Calculated properties

compound & space group & system & theory & result \\
\hline
TaW6Al & P4/mmm & neutral Ta vacancy defect, periodic cell with 32 atoms & r2SCAN & average displacement of first-nearest-neighbor atoms away from the defect site -0.084 angstrom; maximum change in position of a host atom 0.084 angstrom \\
Ga3BN3P & P3m1 & (11-20) surface, 7.9 Å film & HSE06 & calculated energy band gap 1.89 eV \\